First-principles data

* Ir2RhFe [#139]: DFT-r2SCAN resistivity times mean free path along worst axis 8.48 ×10⁻¹⁶ Ω m², spin polarisation of current 5 %
* NbTl3Se4 [#217]: r²SCAN+rVV10 field gradient Vzz (Tl) -12.8 ×10²¹ V/m², field gradient's asymmetry (Tl) 0.00, field gradient Vzz (Nb) 0.00 ×10²¹ V/m², field gradient Vzz (Se) -5.42 ×10²¹ V/m², field gradient's asymmetry (Se) 0.00
* NpSeF [#187]: DFT-r2SCAN volume 20.3 Å³ per atom
* NiMgAs [#129]: DFT-r2SCAN (remark: metallic, and in good metals electrons carry most of the heat) bulk over shear modulus 2.07, longitudinal sound speed 5.37 km/s, transverse sound speed 2.91 km/s, mean sound speed 3.25 km/s, Debye temperature 389 K, minimum lattice thermal conductivity 1.0 W/(m K)
* LaNi3PdB [P6/mmm]: DFT-r2SCAN electrons per atom (filled shells, La 5d) 2.3, band centre from the Fermi level (filled shells, La 5d) -3.18 eV, electrons per atom (filled shells, La 4f) 0.3, band centre from the Fermi level (filled shells, La 4f) -2.37 eV, electrons per atom (filled shells, Ni 3d) 8.8, band centre from the Fermi level (filled shells, Ni 3d) -2.20 eV
* Ir6RhFe2 [#2]: DFT-r2SCAN elastic constant (C44) 133 GPa, elastic constant (C55) 133 GPa, elastic constant (C66) 160 GPa, elastic constant (C14) 5.0 GPa, elastic constant (C15) 8.7 GPa, elastic constant (C16) -7.6 GPa
* PtNb14Ta [#65]: DFT-r2SCAN unscreened plasma energy of free electrons 5.69 eV, least unscreened plasma energy over polarisations 4.97 eV, lowest plasmon 11.17 eV, plasmonic quality −ε1/ε2 at 633 nm 0.41, sunlight absorbed by an opaque piece 30 %, daylight through a 10 nm film 20 %
* La4BiSbN [Cmcm]: r²SCAN+rVV10 mean Bader basin volume (La) 25.5 Å³, mean Bader basin volume (Bi) 46.5 Å³, mean Bader basin volume (Sb) 44.6 Å³, mean Bader basin volume (N) 15.2 Å³
* GaFeMgO4 [#74]: r²SCAN+U field gradient Vzz (Mg) 0.092 ×10²¹ V/m², field gradient's asymmetry (Mg) 0.08, quadrupole coupling size (Mg) 0.444 MHz, highest NQR line (Mg) 0.133 MHz, field gradient Vzz (Fe) -2.30 ×10²¹ V/m², field gradient's asymmetry (Fe) 0.61
* V3Ta2Si4 [#14]: DFT-r2SCAN nearest neighbours (Si–Si) 2.36 Å, nearest neighbours (V–Si) 2.38 Å, nearest neighbours (Ta–Si) 2.61 Å
* IrNiBaAs2 [#119]: DFT-r2SCAN states at the Fermi level 0.63 per eV per atom
* Rb3La3NpS8 [R-3m]: r²SCAN+rVV10 shifted to the HSE06 gap onset of direct absorption at 1 per μm 3.40 eV, calculated onset above band gap 0.47 eV, onset of direct absorption at 10 per μm 4.20 eV, direct absorption at 589 nm 0.00 per μm, efficiency of an ideal solar cell 0.5 μm thick by direct absorption 0.6 %
* Ta3CAs [#63]: DFT-r2SCAN plasma frequency 4.73 eV, rms Fermi velocity 5.80 ×10⁵ m/s, resistivity times mean free path 13.5 ×10⁻¹⁶ Ω m², lowest plasma frequency 3.69 eV, highest plasma frequency 5.38 eV, resistivity times mean free path along best axis 11.4 ×10⁻¹⁶ Ω m²
* Na3U2NpS6 [C2/m]: DFT-r2SCAN plasma frequency 0.97 eV, rms Fermi velocity 3.24 ×10⁵ m/s, resistivity times mean free path 192 ×10⁻¹⁶ Ω m², lowest plasma frequency 0.22 eV, highest plasma frequency 1.29 eV, resistivity times mean free path along best axis 105 ×10⁻¹⁶ Ω m²
* CoZnGe2O6 [#14]: DFT-HSE06 calculated least direct gap 3.11 eV
* BaBON [#14]: DFT-r2SCAN mean Bader basin volume (Ba) 24.2 Å³, mean Bader basin volume (B) 2.1 Å³, mean Bader basin volume (O) 16.4 Å³, mean Bader basin volume (N) 16.9 Å³